Sc$_3$Si$_5$/Si (1/3 B in plane 1, doping 3 × 10²⁰ cm⁻³)
functional: LDA
W$_{sep}$: 2.55 J m⁻²
Fermi-level penetration into the slab's own bands: 0.00 eV
common logarithm of the n-contact specific contact resistance: -9.25 Ω cm²
decimal logarithm of the specific contact resistivity ρ$_c$ on the p-doped semiconductor: -8.86 Ω cm²

SiO$_2$(0.5 nm)/HfO$_2$(1.8 nm)/WC structure whose capping and contact planes respectively contain 2 Y and 2 Ta
functional: DFT (PBE)
W$_{sep}$: 4.98 J m⁻²